Simulation summary

Co₆IrTi₅ in Cmmm | SevenNet-l3i5 (machine-learned potential) | Hill shear modulus: 34.53 GPa | VRH-averaged elastic modulus E: 97.40 GPa | Hill-averaged Poisson ratio: 0.410 | longitudinal acoustic velocity (polycrystalline average): 5.220 km/s | polycrystalline shear wave velocity: 2.037 km/s | ΘD (elastic): 292.0 K
AgSiY in P6₃/mmc | PET-OMat-S (machine-learned potential) | bulk modulus K: 85 GPa
F₆MgV in C2/m, +2% biaxial strain in the (100) plane | HISS | computed band gap: 3.85 eV
Hg2ZnS2Se in I4mm | GGA-PBEsol | formation energy: -0.17 eV atom⁻¹
NbMo3Co3 in P-6m2, -0.75% uniaxial strain along [11-20] | HSE | computed band gap: 0.00 eV
AgAuMo₁₆ in C2/m, +0.8% uniaxial strain along [100] | EAM (force field) | energy relative to the unstrained structure: 0.876 meV atom⁻¹ | σ (uniaxial, tension positive): 2.172 GPa
Ti5TaSb2 in P-4m2, +2% uniaxial strain along [001], other dimensions held | GGA-PBEsol (remark: doubtful: the average over energy may be far from the value at the Fermi level itself, and can even change the other way) | N(E) within ~0.2 eV of EF: 1.564 states/eV per atom
BaFe₂Ga₅ in Immm | GGA-PBEsol | volume: 18.2 A^3/atom